Computed values

LDA (VWN)+SOC run on C2 Nb1 Ti1 [No. 123] finished: theoretical energy gap = 0.00 eV
GGA-PBE run on ZrSiC2 [P63mc] finished: unit-cell edge length a = 3.314 Å, lattice parameter c = 11.31 Å, ρ = 4.425 g/cm³, mean nearest-neighbour (NN) spacing = 1.984 Å
optB88-vdW run on Ga2 O5 Ti1 [No. 15], [010] axis strained uniaxially by +0.8% finished: electron effective mass = 1.18 m₀
PBEsol+D3 run on CdZnSeTe [Pm], -1% biaxial strain in the (001) plane finished: theoretical minimum vertical band gap = 0.606 eV